Calculated properties

Compound & Symmetry & System & Functional & Remark & Result & experimental value \\
\hline
ordered Hf₀.₅Ti₀.₅Se₃ & #6 & - & HSE06+D3(BJ) & - & calculated band gap 0.42 eV & - \\
AlGa₂In₂Sb₅ & #160 & - & PET-OMat-S (machine-learned potential) & - & volume 32.7 Å³ per atom & - \\
Au₄CaSrY₂Zn₄ & #12 & (001)-plane biaxial strain: +2.4% & HISS & doubtful: the average over energy may be far from the value at the Fermi level itself, and can even change the other way & density of states within about 0.4 eV of the Fermi level 0.501 states/eV per atom & - \\
LaYGaIn & F-43m & - & OFR2 & - & formation energy -0.57 eV per atom & - \\
Al₂GaN₄Sc & #10 & - & MACE-MPA-0+D3(BJ) (machine-learned potential) & - & lowest optical phonon at the zone centre (negative if imaginary) 132.4 cm⁻¹ & - \\
CGeTi₂ & #166 & - & DFT (r2SCAN) & doubtful: the average over energy may be far from the value at the Fermi level itself, and can even change the other way & density of states within about 0.2 eV of the Fermi level 0.522 states/eV per atom; mean Fermi velocity 4.004 10⁵ m/s & - \\
Al & #191 & - & DFT (r2SCAN) & - & density of states within about 0.2 eV of the Fermi level 0.396 states/eV per atom; mean Fermi velocity 14.45 10⁵ m/s & - \\
Ge2STe & Cm & +0.5% biaxial strain in the (100) plane & SevenNet-l3i5 (machine-learned potential) & doubtful: it relaxed to a cell whose proportions differ from the given one's by over 8%; without LO-TO splitting & highest zone-center phonon frequency 212 cm⁻¹ & - \\
As₂Cs₂Si & #72 & - & PBEsol+D3(BJ) & - & formation energy -0.62 eV per atom & - \\
L12 MnNi3 & Pm-3m & - & DFT (r2SCAN) & - & net magnetic moment 1.39 μB per atom & saturation moment per atom = 1.1 μB (Cu3Au type, 0 K, ordered) \\
chalcopyrite As₂CdGe & #122 & - & PET-MAD-S 1.6 (machine-learned potential) & - & lowest optical phonon at the zone centre (negative if imaginary) 52.13 cm⁻¹ & - \\
AlFeHfIr & #216 & - & DFT (r2SCAN) & doubtful & mean electron effective mass 0.42 electron masses & - \\
BaCu₂HfTe₄ & #23 & - & DFT (r2SCAN) & - & lowest optical phonon at the zone centre (negative if imaginary) -44.84 cm⁻¹; mean electronic relative permittivity 7.507; long-wavelength refractive index (mean over directions) 2.740 & - \\
SnGeSi4 & P3m1 & at 2 GPa & DFT (LDA) & - & calculated band gap 0.00 eV & - \\
KLaO₂ & #166 & - & PBE0@PBE & - & calculated band gap 6.19 eV & - \\
N₂RbV & #227 & - & rev-vdW-DF2 & - & shear modulus (Hill average) 37.34 GPa; Young's modulus (Hill average) 100.3 GPa; elastic constant C11 137.6 GPa; elastic constant C12 91.75 GPa; elastic constant C44 51.79 GPa; Poisson's ratio (Hill average) 0.344 & - \\
CdCuMgSe₄Zn & #82 & under 4 GPa & DFT (r2SCAN) & - & lowest optical phonon at the zone centre (negative if imaginary) 53.17 cm⁻¹ & - \\
KLi₂RbSe₂ & #99 & - & DFT (r2SCAN) & - & mean electron effective mass 0.30 electron masses & - \\
Au2Al & Cmc21 & - & PET-OMat-S (machine-learned potential) & - & formation energy -0.33 eV per atom & Au2Al (γ): formation enthalpy = -104.7 kJ/mol \\
In₅N₆Sc & #115 & - & PET-OMat-S (machine-learned potential) & - & formation energy -0.24 eV per atom & - \\
HgGa2Se2 & R-3m & - & DFT (PBEsol) & - & volume 26.3 Å³ per atom & - \\
MgRhScSn & #216 & - & AM05 & - & formation energy -0.51 eV per atom & - \\
In4RhCu & I422 & - & DFT (LDA) & - & calculated band gap 0.00 eV & - \\
Be₂Mg₂SSe₃ & #8 & - & DFT (PBEsol) & doubtful & hole mass (harmonic mean over directions) 0.499 m_e & - \\
AlB₃P₂Sb₂ & #35 & - & hybrid DFT (HSE06) & - & elastic Debye temperature 544.6 K & - \\
Ba₂BrCl₃H₂ & #6 & - & hybrid DFT (HSE06) & doubtful: it includes the strain energy of another functional's geometry & energy of mixing from BaHBr2 and BaHCl2 in the P2/m structure 6.994 meV/atom & - \\
MgScSn₂ & #123 & - & MS-B86bl & - & formation energy -0.45 eV per atom & - \\
CoNi₅ & #123 & under uniaxial strain of +0.8% in the [110] direction & MEAM (force field) & - & energy relative to the unstrained cell 0.354 meV/atom; uniaxial stress, positive in tension 1.301 GPa & - \\
Cl₆Na₂PbSr & #146 & strained +3.38% in shear between [11-20] and [1-100] & WC & - & calculated smallest direct gap 4.248 eV & - \\
Mg4MnRu3Al4 & Immm & - & DFT (PBEsol) & - & density 4.282 g/cm³; mean distance to the nearest neighbour 2.562 Å; lattice constant a 5.696 Å; lattice constant b 8.230 Å; lattice constant c 9.320 Å; mean distance from Ru to its 10 nearest neighbours 2.656 Å & - \\
RbBaSbCl6 & P312 & - & DFT (PBEsol) & - & mean electronic relative permittivity 2.899; long-wavelength refractive index (mean over directions) 1.703; birefringence (extraordinary less ordinary index) -0.110 & - \\
Br₂IK₂Na & #71 & - & DFT (PBEsol) & - & formation energy -1.69 eV per atom & - \\